Task: estimate the HSE06 result for Nb3SBr7 (P3m1).
Answer: electronic contribution to the dielectric constant 5.78, real part of the refractive index 2.40, Δn 0.427, R (below E_g) 0.170 and electronic polarisability 40.6 Å³ per formula unit

Q: What does HSE06 give for orthorhombic Ca₂BN₂H (#62)?
A: The electronic contribution to the dielectric constant is 3.75, the real part of the refractive index is 1.94, the Δn is 0.160, the R (below E_g) is 0.102 and the electronic polarisability is 9.50 Å³ per formula unit.